With vdW-DF2, we obtain for NbSeS in Pm an electronic density of states near the Fermi level (within about 0.4 eV) of 0.746 states/eV per atom.
With DFT-r2SCAN, we obtain for MgCdZn₅O₇ in R3m a wavenumber of the lowest-lying optical phonon at the Brillouin zone centre (negative if imaginary) of 30.72 1/cm.